Calculations on RhIn3Fe3MnO12 (space group P6_3/mmc) with r2SCAN+U yield a G-modulus of 78 GPa and an E of 206 GPa.

Calculations on Mn6VZr4Si (space group P-3m1) with DFT-r2SCAN yield a G-modulus of 76 GPa and an E of 179 GPa.

Calculations on Al12V3Ta (space group P4_2/mnm) with DFT-PBEsol yield a G-modulus of 105.4 GPa and an E of 249 GPa.

Calculations on Mn3Nb3GeSiB (space group P-6) with DFT-PBEsol yield a G-modulus of 134 GPa and an E of 336 GPa.